According to r²SCAN, RbK2NpO5 in #71 has an electron effective mass mn* (density of states) of 37 m0, a conduction band effective density of states Nc at 300 K of 5.7e+21 cm^-3, an energy of the next conduction band above the lowest one of 0.64 eV, an effective mass (holes) of 4.7 m0, a hole DOS mass mdh of 7.0 m0 and a hole effective density of states (Nv) at 300 K of 4.6e+20 cm^-3.
At the r2SCAN+U level, Cd2Co3O8 in #2 shows an electron effective mass mn* (density of states) of 6.4 m0, a conduction band effective density of states Nc at 300 K of 4e+20 cm^-3, an energy separation to the next conduction band of the same spin of 0.19 eV, an energy distance to the bottom of the conduction band of opposite spin of 0.02 eV, an effective mass (holes) of 3.0 m0 and a hole DOS mass mdh of 3.9 m0.